Task: estimate the EAM (force field) result for Fe₂Ni (P3̄m1) (+2% isotropic strain within the (0001) plane).
Answer: average volume per atom 11.8 Å3/atom

Q: What does SevenNet-0 (machine-learned potential) give for GeHfO₃ (Pm3̄m)?
A: The average volume per atom is 13.7 Å3/atom.